First-principles data

Ba2Cu2Te [R-3m] | GGA-PBEsol | volume per atom: 30.2 Å³ per atom
Fe7Pd3 [C2/m] | r²SCAN | mass density: 9.08 g/cm³ | crystal binding energy relative to isolated atoms: 4.54 eV atom⁻¹ | density of states at the Fermi level: 0.671 per eV per atom
Cs4Co2W2N7 [P-1] | r²SCAN (remark: the magnetic order is undecided) | maximum atomic magnetic moment μ_max: 2.14 μ_B | magnetisation μ_0M: 0.00 T
ordered Y2Mg0.25Cd0.75Se4 [P-4m2, No. 115], (103) surface | r2SCAN+rVV10 | E_surf: 0.76 J m-2
γ-TiAl, (101) surface | r²SCAN | electron work function: 4.36 eV
PbPtTe [P213], interstitial H | r²SCAN | binding energy of a single interstitial H atom: -0.29 eV | volume change on inserting one H atom: 6.2 Å^3 | change in total magnetization of the cell upon insertion of one H atom: 0.00 μ_B
LiLaLuBiO6 [P21, No. 4], (10-1) surface | r²SCAN | E_surf: 0.95 J m-2
Mn2O3 (manganese oxide) [Pbcn, No. 60], (100) surface | r²SCAN | E_surf: 0.85 J m-2